Sr₂ZnO₃(110) slab (Cmc2₁, orthorhombic) | r2SCAN meta-GGA | surface energy 0.73 J/m2
Sr₂MgWO₆(101̄) slab (C2/m, monoclinic) | r2SCAN meta-GGA | surface energy 1.29 J/m2
PtGe₂(331) slab (Fm3̄m, cubic) | r2SCAN meta-GGA | surface energy 0.76 J/m2
gahnite (ZnAl₂O₄), (100) facet | r2SCAN meta-GGA (remark: may be polar) | surface energy 2.29 J/m2